First-principles data

We ran r²SCAN+U on Sr9Fe5WO21 (Cm, #8) (remark: the magnetic order is undecided) and found that its total magnetic moment per atom is 0.0 μ_B/atom. We ran r²SCAN on RbHf3TiN5 (R-3m, #166) and found that its D_calc is 9.57 g/cm3, its ΔE vs. competing phases is 44 meV per atom, its E_coh is 6.51 eV atom⁻¹ and its total DOS at the Fermi energy is 0.20 per eV per atom. We ran r²SCAN+U on Ag6Mo2O9 (R-3m, #166) and found that its mean atomic volume is 15 Å³/atom. When Sr3Y8CuF32 (Pm, #6) is calculated with r²SCAN0, the D_calc is 4.67 g/cm3 and the ΔE vs. competing phases is 57 meV per atom. When CoPtHg8 (Pm-3m) is calculated with r²SCAN, the D_calc is 12.90 g/cm3, the ΔE vs. competing phases is 76 meV per atom, the E_coh is 1.41 eV atom⁻¹ and the total DOS at the Fermi energy is 0.44 per eV per atom. When Ir3Ga (Pm-3m, #221) is calculated with r²SCAN, the mean atomic volume is 14 Å³/atom. We ran r²SCAN+rVV10 on Sn2(BF4)F3 (P2_13, #198) and found that its E_form is -2.7 eV atom⁻¹. When the spinel Mg2GeO4 (211) surface is calculated with r²SCAN, the specific surface energy is 1.9 J/m^2. When Mg4B6O13 (I-43m, #217) is calculated with r²SCAN, the bulk modulus B_0 is 183 GPa. When Na12(CN2)5 (C2/m, #12) is calculated with r²SCAN+rVV10, the D_calc is 2.07 g/cm3, the ΔE vs. competing phases is 13 meV per atom, the E_coh is 4.26 eV atom⁻¹ and the total DOS at the Fermi energy is 0.03 per eV per atom. We ran r²SCAN on BaHfF6 (R-3, #148) and found that its shear elastic modulus is 26 GPa and its Young's modulus (Y) is 64 GPa. We ran r²SCAN on NiP (Cmcm, #63) and found that its bulk modulus B_0 is 136 GPa. We ran r²SCAN on Nb2SnB3 (Cmmm, #65) and found that its shear elastic modulus is 85 GPa and its Young's modulus (Y) is 217 GPa. When the Ba4BiAuGa6Se10S6 (011) surface (Pm, #6) is calculated with r²SCAN, the specific surface energy is 0.2 J/m^2. We ran r²SCAN on YFe11B (P4/nmm, #129) and found that its D_calc is 7.32 g/cm3, its ΔE vs. competing phases is 64 meV per atom, its E_coh is 4.77 eV atom⁻¹ and its total DOS at the Fermi energy is 0.69 per eV per atom. We ran r²SCAN on the Ni6CdSnN2 (100) surface (Fm-3m, #225) (slab: large) and found that its hydrogen adsorption energy calculated with the r²SCAN functional is -0.37 eV. When Co2FeSi (F-43m, #216) is calculated with r²SCAN, the bulk modulus B_0 is 200 GPa. When the LaSCl (101) surface (P4/nmm, #129) is calculated with r²SCAN, the ionization potential is 6.2 eV. We ran r²SCAN on HfMo3C3 (Pm-3m) and found that its total magnetic moment per atom is 0.0 μ_B/atom. We ran RPA, on RPBE's structures on the NiTeSe (0001) surface (P3m1, #156) and found that its RPA adsorption energy of OH is 1.19 eV. When Ca5MgHfO8 (Immm, #71) is calculated with HSE, the E_form is -3.1 eV atom⁻¹. When Ti12Si17As7 (Amm2, #38) is calculated with r²SCAN, the mean atomic volume is 15 Å³/atom. When the Br_O defect in MgAl2O4 (R3m, #160) is calculated with the study of a defect in HSE06 (with r²SCAN's lattice and size correction), the ionisation energy of the Br donor (E_CBM − E_D) from HSE06 is 0.96 eV and the HSE06 energy separation between the deepest defect level and the nearest band edge is 0.96 eV. When zircon ThGeO4 is calculated with r²SCAN, the electronic part of the relative permittivity at the r²SCAN level is 3.73.